Computed values

Crystal & Symmetry & Case & Functional & Remark & Result \\
\hline
Ga$_4$P$_3$N & P$\bar{4}$3m & F$_\text{i}$ (q = 0), supercell of 32 atoms & WC & doubtful & density of states within about 0.4 eV of the Fermi level 0.162 states/eV per atom \\
HfWO5 & Pm & - & PW91 & doubtful: the average over energy may be far from the value at the Fermi level itself, and can even change the other way & density of states within about 0.4 eV of the Fermi level 0.037 states/eV per atom \\
Mn$_6$AlGaC$_2$ & Fm$\bar{3}$m & - & PBE & doubtful: the k-mesh, or the interpolation on it, may be too coarse & density of states within about 0.4 eV of the Fermi level 0.849 states/eV per atom; spin polarisation near the Fermi level -30.42 % \\
Zr$_2$CS MAX phase & - & Se$_\text{S}$, sublattice concentration 1/8 & LDA & - & density of states within about 0.4 eV of the Fermi level 0.240 states/eV per atom \\
FePt2Ni & P4/mmm & - & PBEsol & - & density of states within about 0.4 eV of the Fermi level 0.913 states/eV per atom; spin polarisation near the Fermi level -45.08 %; largest spin moment on one atom 3.147 μB \\
Pd$_5$CdSe & P4/mmm & Al$_\text{Cd}$, sublattice concentration 1/4 & PBE & - & density of states within about 0.4 eV of the Fermi level 0.365 states/eV per atom \\
InGa$_2$As$_2$Bi & P3m1 & Sn$_\text{Bi}$, sublattice concentration 1/4 & PBEsol & doubtful & density of states within about 0.4 eV of the Fermi level 0.164 states/eV per atom \\
B$_{13}$C$_2$ & R$\bar{3}$m & - & PBEsol & - & density of states within about 0.4 eV of the Fermi level 0.205 states/eV per atom \\
NiIr$_2$Si$_6$ & Immm & - & r²SCAN+rVV10 & - & density of states within about 0.4 eV of the Fermi level 0.235 states/eV per atom \\
SiTe$_2$ & - & V$_\text{Si}$ (q = 0) in a sheet, supercell of 36 atoms & vdW-DF-C09 & doubtful & density of states within about 0.4 eV of the Fermi level 0.497 states/eV per atom \\
Ni$_7$Pt & Fm$\bar{3}$m & - & revPBE & - & density of states within about 0.4 eV of the Fermi level 1.510 states/eV per atom; spin polarisation near the Fermi level -67.02 %; largest spin moment on one atom 0.753 μB \\
NbWGeSi$_3$ & Pm & V$_\text{W}$ (q = 0) (next to 4 Ge and 6 Si), supercell of 24 atoms & PBEsol & - & density of states within about 0.4 eV of the Fermi level 0.396 states/eV per atom \\
AuSn$_2$In$_2$ & C2 & Ag$_\text{Au}$ (site 1 of 2), sublattice concentration 1/6 & LDA & - & density of states within about 0.4 eV of the Fermi level 0.415 states/eV per atom \\
Ge$_2$Si$_3$C$_3$Sn$_2$ & P3m1 & - & PBE & - & density of states within about 0.4 eV of the Fermi level 0.092 states/eV per atom \\
NbMo2TaS8 & P-6m2 & neutral H interstitial, 36-atom cell & LDA & - & density of states within about 0.4 eV of the Fermi level 0.286 states/eV per atom \\
Hf2CN & P-1 & B substituting for C, 1 in 8 & r2SCAN & - & density of states within about 0.4 eV of the Fermi level 0.206 states/eV per atom \\
Be12Ti & I4/mmm & - & LAK & - & density of states within about 0.4 eV of the Fermi level 0.199 states/eV per atom \\
YScCo4B4 & P4/mmm & Hf substituting for Y, 1 in 4 & PBE & - & density of states within about 0.4 eV of the Fermi level 0.469 states/eV per atom \\
GeSb2Se4 & R-3m & neutral Ge-on-Se antisite (next to 3 Ge and 3 Se), 28-atom cell & PBEsol & - & density of states within about 0.4 eV of the Fermi level 0.374 states/eV per atom \\
TaNbAl6 & C2/m & Hg substituting for Al (next to 8 Al, 3 Nb and 1 Ta), 1 in 18 & r2SCAN & - & density of states within about 0.4 eV of the Fermi level 0.204 states/eV per atom \\
HfMn5As4 & Cm & - & PBE & - & density of states within about 0.4 eV of the Fermi level 0.696 states/eV per atom; spin polarisation near the Fermi level -9.68 %; largest spin moment on one atom 3.092 μB \\
CoNiSi$_4$ & R$\bar{3}$m & Al$_\text{Si}$ (10-fold site), sublattice concentration 1/16 & RPBE & - & density of states within about 0.4 eV of the Fermi level 0.237 states/eV per atom \\
TiNbRu$_4$Al$_2$ & R$\bar{3}$m & Ru$_\text{Nb}$ (q = 0), supercell of 32 atoms & r2SCAN & doubtful & density of states within about 0.4 eV of the Fermi level 0.547 states/eV per atom \\
HfZrSe2Te2 & P3m1 & Bi substituting for Te (next to 3 Zr), 25% Bi & optB88-vdW & - & density of states within about 0.4 eV of the Fermi level 0.279 states/eV per atom \\
SnPtSe4 & P-3m1 & In substituting for Sn, 1 in 4 & PBE+D3(BJ) & - & density of states within about 0.4 eV of the Fermi level 0.193 states/eV per atom \\
Hf$_2$TiIrSi$_4$ & Pm & Zr$_\text{Hf}$ (site 1 of 2), x_Zr = 12.5% & PBEsol & - & density of states within about 0.4 eV of the Fermi level 0.468 states/eV per atom \\
WC-type HfN & - & - & PBE & - & density of states within about 0.4 eV of the Fermi level 0.630 states/eV per atom \\
Nb2Mo2Ge3Si5 & Amm2 & neutral Ge vacancy (site 3 of 3), 36-atom cell & PBEsol & - & density of states within about 0.4 eV of the Fermi level 0.395 states/eV per atom \\
Ga$_6$N$_5$P & P3m1 & O$_\text{N}$ (site 3 of 5), x_O = 20% & LAK & - & density of states within about 0.4 eV of the Fermi level 0.108 states/eV per atom \\
Ag$_3$In & Cmmm & (110) biaxial strain, ε$_∥$ = +0.5% & r2SCAN & - & density of states within about 0.4 eV of the Fermi level 0.280 states/eV per atom \\
B1 TiC & - & V$_\text{C}$ (q = 0), supercell of 32 atoms & PBE & - & density of states within about 0.4 eV of the Fermi level 0.224 states/eV per atom \\
SrRuO$_3$ & Imma & Cl$_\text{O}$ (4-fold site), x_Cl = 16.7% & PBEsol & - & density of states within about 0.4 eV of the Fermi level 0.564 states/eV per atom; spin polarisation near the Fermi level -27.00 %; net spin moment of the cell 2.534 μB; largest spin moment on one atom 0.923 μB \\